Calculated properties

## Cu$_5$Ge (C2/m)
SG4 results
density of states within about 0.2 eV of the Fermi level: 0.300 states/eV per atom

## CdSn$_4$Se$_5$ (I4)
HSE06 results
calculated widest gap near the Fermi level: 0.200 eV
calculated gap between filled and empty levels: 0.200 eV

## KGaH (Cm)
r2SCAN results
lattice constant a: 19.17 Å
lattice constant b: 14.08 Å
lattice constant c: 13.92 Å

## La2Au3ZnGa4 (P-4m2), neutral Ga vacancy (site 3 of 3), 30-atom cell
r2SCAN results
mean outward shift of the defect site's first shell of neighbours: -0.190 Å
largest shift of a host atom: 0.273 Å

## CsRbPdSe$_2$ (C2/m)
BEEF-vdW results
mean electron effective mass: 0.77 m_e

## InAl$_5$ (P4/mmm), Zn at the Al position (site 1 of 3), site fraction 1/20
HSE06 results
remark: doubtful: the k-mesh, or the interpolation on it, may be too coarse
density of states within about 0.4 eV of the Fermi level: 0.337 states/eV per atom

## ordered HfS$_{1.5}$Se$_{0.5}$ (P2$_1$/m)
rVV10 results
lowest optical phonon at the zone centre (negative if imaginary): 22.05 cm⁻¹

## zircon-type lutetium vanadate, P at the O position, 4.17% P doping
vdW-DF-cx results
calculated gap between filled and empty levels: 0.323 eV